An O atom (bonded to 2 In and 1 Ga; 2.91 Å from the defect) at an O vacancy (charge 0; the missing O was bonded to 2 Ga and 1 Zn; nearest metals Ga at 1.6 Å, Ga at 1.6 Å, Zn at 2.0 Å, Zn at 3.8 Å and In at 3.8 Å) in amorphous InGaZnO4 was studied in HSE06 on r2SCAN geometries (remark: such values missed their lab check; a learned potential made the glass), where its ¹⁷O quadrupole coupling C_Q (eQV_zz/h) equals 4.87 MHz.